Crystal & Symmetry & System & Functional & Result \\
\hline
Cu4TeSe5 & Pmmn & (100) surface & r²SCAN & surface energy 0.25 J/m² \\
orthorhombic titanium chromium germanide (TiCrGe) & Pnma & - & r²SCAN & density 6.29 g/cm³; energy above competing phases 5 meV/atom; cohesive energy 4.46 eV/atom; states at Fermi level 0.53 per eV per atom \\
orthorhombic BaMn₂SbP & Cmcm & - & r²SCAN & net magnetic moment 0.00 μB per atom \\
hexagonal Cr₂CAs & P6₃/mmc & - & GGA-PBEsol & formation energy -0.14 eV per atom \\
Sc2Ga3N5 & Cmc21 & - & r²SCAN & volume 12.5 Å³ per atom \\
rhombohedral Fe-Co-Rh compound Fe₂Co₂Rh & R3̄m & - & r²SCAN & formation energy -0.13 eV per atom \\
tetragonal ordered Rb₀.₅Li₀.₅NO₃ & I4̄2d & - & HSE & calculated least direct gap 5.42 eV \\
triclinic CuMn(CO₃)₂ & P1̄ & start: HSE06 & spin-polarised G0W0@HSE06 (with r²SCAN+U's spin-orbit coupling added) & band gap by G0W0 from HSE06 with spin-orbit coupling 4.33 eV; splitting of the conduction edge between the spins by G0W0 from HSE06 with spin-orbit coupling 2.56 eV; margin from the conduction edge up to the lowest empty d level by G0W0 from HSE06 with spin-orbit coupling 0.00 eV \\
TiVO4(NO3) & Pbca & - & r²SCAN+rVV10 & density 2.72 g/cm³; energy above competing phases 37 meV/atom; cohesive energy 5.40 eV/atom \\
rhombohedral molybdenum oxide (Mo₂O₃) & R3̄c & - & a learned potential & height above the crystal of the lowest other structure that a search finds, as a learned potential, and not DFT, relaxes both 10 meV per atom \\
triclinic thorium hafnium oxide (Th₇Hf₃O₂₀) & P1 & - & r²SCAN & density 9.81 g/cm³; energy above competing phases 56 meV/atom; cohesive energy 7.93 eV/atom \\
monoclinic CuBSeS & Cc & - & r²SCAN & volume 15.4 Å³ per atom \\
orthorhombic Mn-Co compound Mn₃Co & Cmcm & - & r²SCAN & calculated band gap 0.00 eV \\
tetragonal Mn-Pt-Ag compound MnPt₄Ag & P4/mmm & - & r²SCAN & net magnetic moment 0.79 μB per atom \\
orthorhombic Y-Co-Cu compound YCo₂Cu₃ & Cmmm & - & r²SCAN & largest atomic moment 1.64 μB; magnetisation 0.00 T; size of the spin polarisation at Fermi level 0.00 %; lead of parallel spins over the best other order -44 meV per magnetic atom \\
cubic Mn-Ga compound Mn₃Ga & Pm3̄m & - & r²SCAN, by a search for non-collinear orders & net moment with spins free to turn 5.22 μB per formula unit \\